Computed values

Compound; Case; Theory; Remark; Mean energy of the second-lowest minority-spin Mn d level in the conduction band above the valence band edge [eV]; E_bottom of the second-lowest minority-spin Mn d level in the CB measured from the VBM [eV]; E_top − E_VBM of the second-lowest minority-spin Mn d-derived level in the conduction band [eV]; Occupation of the second-lowest minority-spin Mn d level in the CB [%]; on-site Mn weight of the 2nd-lowest minority-spin Mn d state in the CB [%]
β-Ga2O3 (space group C2/m) doped with 1.6×10²¹ cm⁻³ Mn (4.17% substitution on the Ga sublattice); ordered array of neutral impurities, 6 nearest-neighbor O, pure host's r2SCAN lattice, local symmetry Cs, spin-orbit coupling neglected; HSE06 on r²SCAN geometries; "not checked against measurements; another form is close in energy, and other methods may prefer it"; 6.42; 6.36; 6.54; 0.0; 63